First-principles data

According to PBEsol ΔSCF on r²SCAN+rVV10 geometries, an N atom (in C6H16NSi; bonded to 2 C and Si, and to Ga of the surface) of reacted SiH3(NiPr2) (split into C6H16NSi (on Ga and O) and H (on Ga)) on bare β-Ga2O3(010) (coverage 0.73 per nm²) (remark: its lab check passed, but had no case like this; the surface is metastable, as it has a lower form; other products may be lower) has an E$_{B}$(N 1s) (adsorbate-free surface E$_{vac}$ = 0, calibrated to one experimental line) of 404.63 eV.

According to ωB97M-V/SMD//B3LYP-D4, Hf-O bond breaking by OH⁻(aq) in HfO$_{2}$ modeled as a Hf(OH)$_{3}$-OHf(OH)$_{3}$ cluster (4 further explicit waters, etchant at 1 mol/L, hydrolysis) (remark: this method missed its lab check; includes the metal's uptake of water; the metal may hold too few waters; forms with a further bridge, which can be much lower, were left out) has a relative electronic energy of the pre-reactive complex (separated reactants set to zero) of -236.4 kJ mol⁻¹, a transition-state electronic energy for Hf–O bond cleavage relative to separated reactants of -186.2 kJ mol⁻¹ and an electronic energy of the post-reaction complex with respect to the separated reactants of -209.4 kJ mol⁻¹.

According to RPBE//rev-vdW-DF2, CH$_{3}$CH$_{2}$OH on CO/Ir(111) at a precoverage of 7.8 CO/nm² (1.03 nm² cell) (remark: the same calculation in rev-vdW-DF2 missed its lab check on clean surfaces; the layer rearranges into a higher form than its reference, and a lower one may exist) has an E$_{ads}$ (negative if bound) of 0.66 eV and an adsorption energy penalty vs. the clean surface (positive = weaker binding) of 0.62 eV.

According to DFT-r2SCAN, the (111) facet of MgAl$_{2}$O$_{4}$ (magnesium aluminate) in Fd-3m (spinel structure, 18.7 Å slab, relaxed in the 1×1 cell, a corrugated cut whose sides interlock by 0.65 Å, with Mg outermost on one side and O on the other, on the side cut with O outermost, for the O atom 2.40 Å below the outermost atom) (remark: may depend on the slab's thickness) has an atomic displacement along the outward surface normal from the bulk-truncated position of -0.05 angstrom, a magnitude of the lateral shift from the unrelaxed bulk position of 0.03 angstrom, a QTAIM atomic charge of -1.66 e, a closest O-Al contact of 1.813 angstrom and an on-site magnetic moment m of 0.00 μ_B.

According to DFT-r2SCAN, the vacancy–oxygen complex (V$_{As}$–O$_{As}$) in zincblende gallium arsenide (net spin 1 μB at charge +1 and 0 μB at charge 0, in a metastable form at charge +1) (remark: one charge is never the lowest (negative U)) has a generalised configuration coordinate offset ΔQ between the +1 and 0 charge states of 10.67 amu^½ Å and a maximum atomic displacement between charge states +1 and 0 of 0.85 angstrom.

According to one-shot HSE06 on r²SCAN+rVV10 orbitals and geometries, a free-standing (101) slab of tetragonal (P42/nmc) ZrO$_{2}$ with 6 cation layers (indexed on a 3.6 × 3.6 × 5.2 Å cell, with 2 H2O taken up on each face, doped with 1 Ge for Zr per 45 Å² cell, dopants in the outermost cation layer) (remark: not checked against measurements) has an E$_{sol}$ (from rutile GeO$_{2}$, releasing m-ZrO$_{2}$) of -0.107 eV per Ge.

At the r²SCAN+rVV10 level, a surface Ru atom (bonded to 9 Ru, and to Cl of the adsorbate; 1.2 Å below the adsorbate-free surface's top heavy atom) beside intact adsorbed WOCl4 on Ru(0001), with a quarter layer of O in hcp hollows (2×2) (coverage 0.99 per nm²) (remark: at best metastable, as a reacted form is lower) shows a Ru-Ru bond length (min) of 2.59 angstrom, a length of the longest ruthenium–ruthenium bond of 2.74 angstrom and a surface–adsorbate Ru–Cl bond length of 2.48 angstrom.

According to r²SCAN ΔSCF on HSE06 geometries, an O atom (bonded to 2 Al at 1.82 to 1.91 Å and 1 Ga at 1.95 Å; 3.6 Å from the defect's centre; 1.2 Å into the amorphous Al2O3 from the interface) at a Ga dangling bond (backed by two As and one O) with added Cl (charge 0; 0.2 Å into the GaAs from the interface) in a stack of Al$_{2}$O$_{3}$ film on the Ga-terminated GaAs(001) substrate (remark: atoms' shifts narrowly missed their lab check; one small model of the interface) has an O 1s core-level shift relative to the same atom in the defect-free structure of -0.25 eV.

According to ωB97M-V/C-PCM//B3LYP-D4, the wet-etch step in which HF in water breaks the Si-Ge bond of the SiGe cluster model SiH$_{2}$(GeH$_{3}$)-GeH$_{3}$ (2 further explicit waters, etchant at 1 mol/L, associative path) (remark: this method missed its lab check; ωB97M-V's barriers for Ge and SiGe are far above those from measured etch rates) has a largest free energy barrier at 25 °C measured from the reactants or any preceding minimum of 128.9 kJ mol⁻¹ and a base-10 logarithm of the per-bond Eyring rate in s⁻¹ at 25 °C and an etchant concentration of 1 mol L⁻¹ of -9.8.

At the DFT-r2SCAN level, F_O in amorphous In-Ga-Zn-O (In:Ga:Zn = 2:3:1) (charge +1, as a fluoride ion, with F bonded to Ga at 2.18 Å, Ga at 2.25 Å, In at 2.29 Å, In at 2.35 Å) (remark: a learned potential made the glass) shows an ω$_{max}$ of the defect (harmonic, host fixed) of 343 cm⁻¹ and a net Bader charge of that fluorine atom of -0.80 e.

According to r²SCAN+rVV10, the etch step COF2(g) → COF (on 1 As) + F (on 1 In) (COF2 breaking its C-F bond) on bare InAs(110) (1.57 nm² cell) (remark: the saddle covers only a later part of the step) has a fluorine-carbon distance in the transition-state geometry, for the bond that breaks of 1.43 angstrom and a minimum possible magnitude of the TS imaginary frequency of 29 cm⁻¹.

According to PBEsol on rescaled r²SCAN geometries, one additional Ar atom incorporated in an amorphous Ta$_{36}$Si$_{14}$N$_{50}$ matrix (mean over cells, without zero-point energy) (remark: not checked against measurements; one hop may have a higher saddle; the chain of hops may not join up in DFT; leaves out a cell with no converged saddle; for H in metallic glasses such barriers are mostly above the measured ones; a learned potential made the glass) has a solution energy plus diffusion barrier per atom, from Ar gas of 7.24 eV.

At the r²SCAN on r²SCAN+rVV10 geometries level, an O atom (in C6H15O3Si; bonded to C and Si) of reacted Si(OEt)4 (split into C6H15O3Si (on Hf and O) and C2H5O (on Hf)) on pristine monoclinic HfO$_{2}$(001) (coverage 0.95 per nm²) (remark: the surface is metastable, as it has a lower form; other products may be lower) shows an atoms-in-molecules (AIM) charge on O in the ground state of -1.39 e, a QTAIM charge of O in the presence of the core hole, including the hole's charge of -0.79 e and an increase in the adsorbate's Bader electron population with the core hole (an overestimate of the charge transfer) of 0.14.

According to r²SCAN+rVV10, the reaction O-W(NtBu)2(NMe2)* → O-WH(NtBu)2* + MeN=CH2 (β-hydride elimination; following O-H* + W(NtBu)2(NMe2)2 → O-W(NtBu)2(NMe2)* + HNMe2; the grafted W is bonded to one O of the surface) on α-cristobalite SiO2(101) with 4.9 single silanols per nm² (1.63 nm² cell) has a highest occupied level of the slab relative to the vacuum level after the reaction and removal of any gaseous product of -6.18 eV, a post-reaction slab LUMO (vs. vacuum, any volatile product removed) of -2.43 eV and an outward dipole moment change Δμ per cell after the reaction step, relative to the surface before it, excluding any gas-phase product of -0.25 e Å.

At the RPBE//rev-vdW-DF2 level, CH3NH adsorbed on Mo/Si-terminated tetragonal MoSi2(110) (remark: the same calculation in rev-vdW-DF2 missed its lab check) shows a formation energy taking CH$_{4}$(g), NH$_{3}$(g) and H$_{2}$(g) as reference states of 0.87 eV.

At the ωB97M(2) with measured sublimation enthalpies level, the reaction Mo(CO)6(g) + 3 H2O(g) → Mo(s) + 3 CO2(g) + 3 CO(g) + 3 H2(g) (remark: the same calculation in ωB97M-V missed its lab check) shows a change in enthalpy on reaction, ΔH, at 298 K of 1.71 eV.

According to RPBE//rev-vdW-DF2, CH$_{3}$O on EtCp-precovered Rh(111) (1.9 EtCp/nm²) (1.57 nm² cell) (remark: the same calculation in rev-vdW-DF2 missed its lab check on clean surfaces) has a formation energy taking CH$_{4}$(g), H$_{2}$O(g) and H$_{2}$(g) as reference states of 2.04 eV.

At the r²SCAN ΔSCF level, an O atom (neighbours In at 2.10 Å (which has 6 O), In at 2.11 Å (5 O), In at 2.14 Å (6 O); 2.56 Å from the defect) at an O vacancy holding two H (charge 0; as two H on metals; the missing O was bonded to 3 In; nearest metals In at 2.0 Å, In at 2.3 Å, In at 2.5 Å, Zn at 2.9 Å and In at 3.4 Å) in non-crystalline In-Zn oxide of metal composition In:Zn = 5:1 (remark: not checked against measurements; a learned potential made the glass) shows an O 1s chemical shift in binding energy, referenced to the average of all O sites in the defect-free film of -0.82 eV.

According to PBEsol ΔSCF on r²SCAN+rVV10 geometries, an N atom (in C6H16NSi; bonded to 2 C and Si, and to Al of the surface) of the adsorbed product of the step SiH3* → SiH2* + H* (earlier: SiH3(NiPr2) dissociates at its bond to NiPr2) on clean α-Al$_{2}$O$_{3}$(0001) (coverage 0.73 per nm²) (remark: not checked against measurements; the product may have lower forms) has a N 1s binding energy shift relative to N bonded to 2 C and Si in gas-phase SiH$_{3}$(NiPr$_{2}$) of -0.60 eV.

According to HISS, a V_O–N complex (2 N in place of 2 O next to the vacancy) near the a-SiO$_{2}$/a-InGaZnO$_{4}$ interface in model 2 (1.3 Å into the amorphous InGaZnO4 from interface 2) (remark: one site in one model; shallow levels aren't counted; the defect moves or rebonds away from this site; includes a wider rearrangement of the stack; a more oxidized form may be more stable) has a stable charge state at the a-InGaZnO$_{4}$ VBM of 6 e.

At the transition-state theory on r²SCAN+rVV10 level, one adsorbed F atom on an Pt(111) substrate (remark: this method missed its lab check on barriers; the program warned about an electronic state; only a scale, as the barrier is under 3 kT) shows a jump rate per path along the easiest diffusion direction at 400 °C of 1.8e+11 s⁻¹.

According to DFT-r2SCAN, a freestanding [110]-oriented nanowire, 0.8 nm in diameter, of Al$_{2}$Sc in Fd-3m (15 atoms per repeat, as Al10Sc5) has a N$_{broken}$/N$_{bulk}$ for bonds no longer than 3.76 Å in the ideal cut of 37 % and a fraction of undercoordinated atoms in the ideal bulk-cut structure of 93 %.

At the r²SCAN-D4//ωB97X-D3(BJ) level, the gas-phase reaction Mo(N(CH3)2)4 + Si(NH2)4 → Mo(N(CH3)2)3(NH2) + Si(NH2)3(N(CH3)2) (second reactant: a molecular model of an amino group; surface modeled: silicon nitride) (remark: not checked against measurements; DFT didn't confirm the whole path) shows a singlet TS enthalpy at 298 K with respect to the isolated reactants (step 1 of 2) of 31.0 kJ mol⁻¹.

At the binary-encounter-Bethe (BEB) theory on G0W0 levels//ωB97X-D3(BJ) level, gaseous SiH3(SiMe3) (name: (trimethylsilyl)silane) (remark: not checked against measurements) shows a total ionization cross section at an incident electron energy of 10 eV of 0.0343 Å², a total ionization cross section at an incident electron energy of 12 eV of 0.614 Å², a total ionization cross section at an incident electron energy of 15 eV of 2.70 Å², a total ionization cross section at an incident electron energy of 20 eV of 7.31 Å², a total ionization cross section at an incident electron energy of 30 eV of 13.4 Å² and a total ionization cross section at an incident electron energy of 50 eV of 17.6 Å².

At the RPBE on r²SCAN geometries level, Au impurity in TiSi$_{2}$ (titanium disilicide) in Cmcm (rich limits set by the pure elements or spontaneous vacancies, ignoring other compounds) (remark: the same calculation in r2SCAN missed its lab check) shows an equilibrium activation energy for diffusion by the Si vacancy mechanism, relative to its most stable site (Ti-rich limit) of 1.08 eV and a Q (V_Si mechanism, equilibrium, Si-rich, from the most stable site) of 1.77 eV.

According to DFT-HSE06, a barium-for-aluminum substitution (Ba$_{Al}$) in luzonite Ga$_{0.75}$Al$_{0.25}$As (an ordered alloy) (remark: not checked against measurements) has a (+1/0) level relative to the valence band maximum of 0.29 eV, a donor ionization energy (+1/0) of 1.38 eV, an acceptor ionization energy (0/-1) of 0.67 eV and a (0/-1) level's depth below the conduction band minimum of 1.00 eV.

According to r²SCAN with semicore states, an O atom (bonded to 3 In and 1 Zn at 2.06 to 2.19 Å) in amorphous In-Ga-Zn oxide (In:Ga:Zn = 10:1:1) (defect-free, quenched sample 5) (remark: such values missed their lab check; a learned potential made the glass; the sign means little, as η is near 1) has a ¹⁷O C_Q of -2.54 MHz.

According to PBEsol on rescaled r²SCAN geometries, the bound P–vacancy pair, with the vacancy on the Ni site, in Ni$_{2}$Al$_{3}$ in P-3m1 (P next to 8 Al and 3 Ni, including the vacancy's formation, P taken from P2 gas, removed Ni referred to the pure element) (remark: not checked against measurements) has a heat of solution without zero-point correction of 0.74 eV and a ΔE$_{sol}$ (with r2SCAN ZPE correction) of 0.75 eV.

According to B3LYP-D4/C-PCM, the second transition state in the aqueous cleavage of the Ti-N bond of Ti(OOH)(OH)2-NHTi(OH)3 (a cluster model of titanium nitride in peroxide) by F⁻ (3 further explicit waters, etchant at 1 mol/L, a path on which the metal first binds the new group; at this point: Ti-N breaks) has an absolute value of the imaginary frequency of 84 cm⁻¹.

At the DFT-r2SCAN level, a Zn atom (bonded to 3 O; to 4 O without the defect; 2.53 Å from the defect) at an O vacancy (charge 0; the missing O was bonded to 3 In and 1 Zn; nearest metals In at 1.8 Å, In at 2.0 Å, Zn at 2.5 Å, In at 2.7 Å and In at 3.5 Å) in non-crystalline In-Zn oxide of metal composition In:Zn = 1:3 (remark: such values missed their lab check; a learned potential made the glass; it may ionize in a larger cell) shows a ⁶⁷Zn C_Q of 33.1 MHz and an asymmetry η$_{Q}$ of the quadrupole coupling tensor of 0.84.

At the DFT-r2SCAN level, the magnesium–hafnium complex (Mg$_{Al}$–Hf$_{Al}$) in 2H-aluminum nitride (in its lowest form at each charge) (remark: not checked against measurements) shows a relaxation volume in charge state 0 of 12.1 Å^3, a dE_f/dε for biaxial strain in the (001) plane, tension positive, q = 0 of -329 meV/%, a lowest slope of formation energy vs. tensile strain among defect orientations, uniaxial stress along [100], charge 0 of -126 meV/% and a dE_f/dε for uniaxial stress ∥ [100] (ε > 0 in tension, q = 0, max. over orientations) of -113 meV/%.

At the HSE06 on r²SCAN geometries level, an In atom (bonded to 6 O; to 5 O without the defect; 3.41 Å from the defect) at an O vacancy holding one H (charge -1; as H on metal; the missing O was bonded to 1 In and 2 Ga; nearest metals Ga at 1.8 Å, In at 2.4 Å, Ga at 2.8 Å, In at 3.4 Å and Ga at 3.5 Å) in amorphous mixed oxide of indium, gallium and zinc in the atomic proportions 3:2:1 (remark: such values missed their lab check, which had only other elements; a learned potential made the glass; it may ionize in a larger cell; metals trap two of the electrons, and in HSE06 such forms are almost never as stable as charge +1) shows a nuclear quadrupole interaction constant C_Q(¹¹⁵In) of -249 MHz.